Calculated properties

c-silicon, substitutional Zn neighboring a Ni interstitial; HSE; binding energy (positive if they attract) (Fermi level at the valence band's top) 1.11 eV; binding energy (positive if they attract) (Fermi level at mid-gap) 0.86 eV; binding energy (positive if they attract) (Fermi level at the conduction band's bottom) 0.29 eV; binding energy (positive if they attract) (between neutral defects) 1.11 eV
In2Se2S in C2/m, monoclinic, S-on-In antisite, 4i site at (0.12, 0, 0.44); DD-RSH-CAM (remark: The perfect crystal gains by a distortion that a defect or a carrier set off in another calculation, so it is probably unstable at 0 K, and these numbers are for the undistorted form); transition level above valence band (+1/0) 1.22 eV; transition level below conduction band (+1/0) 1.14 eV; transition level above valence band (0/-1) 1.26 eV; transition level below conduction band (0/-1) 1.10 eV